{"formula": "Mn₃Al₁₀", "sg": "P6₃/mmc", "case": "Zn replacing Mn, sublattice concentration 1/6", "xc": "r²SCAN", "density of states within about 0.4 eV of the Fermi level [states/eV per atom]": 0.372, "spin polarisation near the Fermi level [%]": -11.06, "largest spin moment on one atom [μB]": 2.210}